Calculated properties

Formula, Space group, Functional, Result
NiBe4Al, F-43m, DFT-r2SCAN, shear modulus 152 GPa; Young's modulus (Y) 341 GPa
Sr2CdAs2, Cmc21, ensemble Monte Carlo (on r2SCAN's valleys corrected by HSE06), "mean electron velocity over the first 50 nm of travel (E = 100 kV/cm) 3.20 10⁷ cm/s; v_drift (electrons, F = 100 kV/cm) 0.55 10⁷ cm/s"